Calculated properties

| compound | space group | theory | result |
|---|---|---|---|
| AlAgLa | Imm2, no. 44 | DFT (r2SCAN) | closest Ag–Al contact distance 2.75 Å; closest La–Al contact distance 3.21 Å; closest La–Ag contact distance 3.25 Å |
| MgHgBr2 | R-3m | r2SCAN+rVV10 | closest Mg–Br contact distance 2.65 Å; closest Hg–Br contact distance 3.68 Å |
| C13H18N2O7 | P1, no. 1 | r2SCAN+rVV10 | closest H–O contact distance 0.97 Å; closest H–N contact distance 1.03 Å; closest C–H contact distance 1.08 Å; closest C–O contact distance 1.21 Å; first-neighbor distance r(C–C) 1.35 Å; closest C–N contact distance 1.36 Å |
| Pu2Tl2Cl7 | Cmmm, no. 65 | r2SCAN+U | closest Pu–Cl contact distance 2.86 Å; closest Tl–Cl contact distance 3.11 Å |
| In11PdLa3 | P4/mmm, no. 123 | DFT (r2SCAN) | closest Pd–In contact distance 2.81 Å; first-neighbor distance r(In–In) 2.99 Å; closest La–In contact distance 3.32 Å |
| SnScF5 | C2/c, no. 15 | DFT (r2SCAN) | closest Sc–F contact distance 1.99 Å; closest Sn–F contact distance 2.13 Å |
| Ga4Au3Sr2Ge | P-4m2, no. 115 | DFT (r2SCAN) | closest Au–Ga contact distance 2.56 Å; closest Ga–Ge contact distance 2.65 Å; closest Sr–Ga contact distance 3.40 Å |
| Al3Zn2Hf | Cmmm, no. 65 | DFT (r2SCAN) | closest Zn–Al contact distance 2.76 Å; closest Hf–Al contact distance 2.81 Å |
| Sb2O13Se4 | Pc, no. 7 | DFT (r2SCAN) | closest Se–O contact distance 1.63 Å; closest Sb–O contact distance 1.92 Å |
| LiKN2H4S2O6 | P2_1, no. 4 | DFT (r2SCAN) | closest N–H contact distance 1.02 Å; closest S–O contact distance 1.45 Å; closest Li–O contact distance 1.91 Å; closest K–O contact distance 2.66 Å |
| Fe2SnP3O12 | R-3c, no. 167 | r2SCAN+U | closest P–O contact distance 1.51 Å; closest Fe–O contact distance 1.92 Å; closest Sn–O contact distance 2.27 Å |
| Ti2Cu2Tb2Ba2O11 | P4/mmm, no. 123 | DFT (r2SCAN) | closest Ti–O contact distance 1.86 Å; closest Cu–O contact distance 1.94 Å; closest Tb–O contact distance 2.41 Å; closest Ba–O contact distance 2.77 Å |
| HgMg2K3F9 | P-3m1, no. 164 | DFT (r2SCAN) | closest Mg–F contact distance 1.97 Å; closest Hg–F contact distance 2.26 Å; closest K–F contact distance 2.88 Å |
| NaKSe3 | Cmc2_1, no. 36 | r2SCAN+rVV10 | first-neighbor distance r(Se–Se) 2.39 Å; closest Na–Se contact distance 2.99 Å; closest K–Se contact distance 3.24 Å |
| Mo2TlRbO8 | P-3m1, no. 164 | DFT (r2SCAN) | closest Mo–O contact distance 1.72 Å; closest Tl–O contact distance 2.21 Å; closest Rb–O contact distance 3.00 Å |
| Co4Ta3B7 | Cmcm, no. 63 | DFT (r2SCAN) | first-neighbor distance r(B–B) 1.73 Å; closest Co–B contact distance 2.02 Å; closest Ta–B contact distance 2.38 Å |
| Al6AuCa | P4/mmm, no. 123 | DFT (r2SCAN) | first-neighbor distance r(Al–Al) 2.56 Å; closest Au–Al contact distance 2.61 Å; closest Ca–Al contact distance 3.27 Å |
| Zr3HfSc4N8 | R-3m, no. 166 | DFT (r2SCAN) | closest Hf–N contact distance 2.25 Å; closest Sc–N contact distance 2.26 Å; closest Zr–N contact distance 2.27 Å |
| Pd15Y4Ca | P4/mmm, no. 123 | DFT (r2SCAN) | closest Y–Pd contact distance 2.87 Å; first-neighbor distance r(Pd–Pd) 2.88 Å; closest Ca–Pd contact distance 2.90 Å |
| Pt2RhS6 | C2/m | r2SCAN+rVV10 | closest Rh–S contact distance 2.36 Å; closest Pt–S contact distance 2.37 Å |
| Ba2In2SnBi4 | C2/m | r2SCAN+rVV10 | closest In–Bi contact distance 2.97 Å; closest Sn–Bi contact distance 3.32 Å; closest Ba–Bi contact distance 3.54 Å |
| Sn2Pt2Sr | P4/nmm, no. 129 | DFT (r2SCAN) | closest Pt–Sn contact distance 2.66 Å; closest Sr–Pt contact distance 3.49 Å |
| HfYBa2O6 | Fm-3m, no. 225 | DFT (r2SCAN) | closest Hf–O contact distance 2.07 Å; closest Y–O contact distance 2.23 Å; closest Ba–O contact distance 3.04 Å |
| ZrCo4Ge6 | I-42m | DFT (r2SCAN) | closest Co–Ge contact distance 2.27 Å; closest Zr–Co contact distance 2.83 Å |